First-principles data

1. monoclinic zirconium(IV) oxide in No. 14, Y_Zr-Y_Zr associate: r²SCAN (0/2−) charge transition level above the VBM 0.35 eV
2. Au3 Ca2 Y1 in No. 65, (130) slab, terminated by Au over Ca₂Y: r²SCAN E_vac − EF 3.6 eV
3. Fe1 Ni2 O4 in No. 227, (111) slab, terminated by 2 O (out of 3 O) over Fe and, on the other side, terminated by O (out of 3 O) over O: r²SCAN γ_avg 1.94 J m-2, average tensile surface stress (τ11 + τ22)/2 2.8 N/m
4. CsBiNb2O7 in Pmc21, (210) surface, ending in half a plane of O over NbO2, from the bulk band edges: HSE IP 8.0 eV
5. K₂IrF₆ (potassium hexafluoroiridate(IV)) in No. 164, (0001) slab, terminated by K over 3 F: r²SCAN perpendicular relaxation of the outermost potassium atoms away from the slab's central plane -0.18 Å
6. Ca6 In1 O8 in No. 225, (111) slab, terminated by 3 O over Ca₃In: r²SCAN E_vac − EF 6.6 eV
7. In₀.₉Sc₀.₁TaO₄ in No. 13, statistically disordered mixed crystal: HSE computed Eg 5.3 eV
8. arsenopyrite-type RuSbS, point defect Hᵢ, in the growth limit that most favours this defect: r2SCAN with HSE06 band edges ΔHf (EF = E_VBM + Eg/2) 1.51 eV
9. Al2 Ba3 S6 in No. 15, (001) slab, terminated by Ba over S: r2SCAN+rVV10 perpendicular relaxation of the outermost barium atoms away from the slab's central plane -0.72 Å
10. Mo2Ir3B5 in Imm2, (011) surface, ending in Ir over B, B, Ir and B: r²SCAN E_vac − EF 5.3 eV
11. Cd1 N3 O6 Tl1 in No. 146, point defect Tl_Cd, in equilibrium with the competing phases the host would decompose into: r2SCAN with HSE06 band edges (remark: further charges may be stable) ΔHf (EF = E_VBM + Eg/2) 1.09 eV
12. Bi2Ge2Se5 in P-3m1, Se vacancy, site 2d at 1/3 2/3 0.41: r2SCAN+rVV10 with HSE06 band edges (remark: further charges may be stable; By its imaginary polar vibration the perfect crystal would distort at 0 K, and these numbers are for the undistorted form) ZPL energy for hole capture by the +1 charge state 0.51 eV, reorganisation energy λ for hole capture by a centre of charge +1 0.21 eV, average vibrational quantum for hole capture by a center of charge +1 12 meV, lower-bound Huang-Rhys factor for capture of a hole by the defect with charge +1 17.4, classical nonradiative hole-trapping barrier (defect charge +1 before capture) 0.11 eV, free-to-bound emission peak (radiative hole capture, initial q = +1) 0.31 eV
13. Ga1 Pt5 Ti1 in No. 123, (001) slab, terminated by half a plane of Ga over 2 Pt: r²SCAN E_vac − EF 4.7 eV
14. hexagonal lanthanum sesquioxide in No. 164, point defect Pt_La: r2SCAN with HSE06 band edges (remark: further charges may be stable) (3+/2+) charge transition level above the VBM 0.67 eV, (3+/2+) charge transition level below the CBM 4.62 eV, (2+/1+) charge transition level above the VBM 1.03 eV, (2+/1+) charge transition level below the CBM 4.25 eV, (1+/1−) charge transition level above the VBM 1.82 eV, (1+/1−) charge transition level below the CBM 3.47 eV
15. CsOH (caesium hydroxide) in No. 62, electron trapped by its own lattice distortion: r²SCAN (remark: no self-trapped carrier was found) trapping energy 0.00 eV
16. Al1 Ba1 F1 O4 Sr2 in No. 140, point defect Vac_O: DD-RSH-CAM (remark: further charges may be stable) (2+/1+) charge transition level above the VBM 3.65 eV, (2+/1+) charge transition level below the CBM 4.21 eV, (1+/0) charge transition level above the VBM 4.52 eV, (1+/0) charge transition level below the CBM 3.34 eV, (0/1−) charge transition level above the VBM 7.25 eV, (0/1−) charge transition level below the CBM 0.61 eV
17. 4H-carborundum in No. 186, point defect Co_C, under growth conditions most conducive to the defect, on the 2a site at (0, 0, 0.19): r2SCAN with HSE06 band edges ΔHf (EF = E_VBM + Eg/2) 4.92 eV
18. Cl2 Hg2 O2 Sr1 in No. 14, point defect Li_Sr: HSE (remark: further charges may be stable) (1+/0) charge transition level above the VBM 0.15 eV, (1+/0) charge transition level below the CBM 2.93 eV, (0/1−) charge transition level above the VBM 0.64 eV, (0/1−) charge transition level below the CBM 2.44 eV
19. Ba2 In5 P5 in No. 62, (102) slab, terminated by 2 In over 2 P, from the bulk band edges: r2SCAN+rVV10 CBM depth below vacuum 3.0 eV
20. La4Al2O9 in P21/c, interstitial La: r2SCAN with HSE06 band edges (0/1−) charge transition level above the VBM 5.37 eV, (0/1−) charge transition level below the CBM 0.35 eV
21. scheelite-type barium molybdate(VI), interstitial Ba (Baᵢ) diffusion, ion charge: 2, path: the easiest that leads in all three directions: r2SCAN on a learned potential's paths 3D migration barrier 0.88 eV
22. Rh1 Si3 Y2 in No. 194, (101̄0) slab, terminated by half a plane of Y over Y: r²SCAN E_surf 1.8 J m-2
23. Bi2 Cu1 K1 S4 in No. 36, point defect Ba_K, in the growth limit that most favours this defect: r2SCAN with HSE06 band edges defect formation energy at the valence band maximum (q = +1) -0.81 eV, defect formation energy at the valence band maximum (q = 0) 0.69 eV
24. C3 Ga2 V5 in No. 166, (0001) slab, terminated by V over C: r²SCAN E_vac − EF 4.6 eV